Calculated properties

## Ni6PdCo (P4/mmm)
PBEsol+DMFT results
largest paramagnetic-state d-shell local moment at long times: 1.419 μ_B
max. d-shell μ_inst: 1.807 μ_B
quasiparticle mass renormalization: 2.768

## KYS₂ (P6₃/mmc)
DFT (PBEsol) results
electron effective mass m*: 0.57 mₑ